Calculations on O on N's site next to O on N's site in h-BN [P63/mmc] (at the measured lattice, charge -1, spin 1/2, about C1 symmetry, nucleus: B with 1 O at 1.41 Å, 1 N at 1.58 Å and 1 B at 1.63 Å, with the most spin) with DD-PBE0 on HSE06 geometries (remark: the sign means little, as η is near 1) yield a C$_Q$(¹¹B) of 2.28 MHz.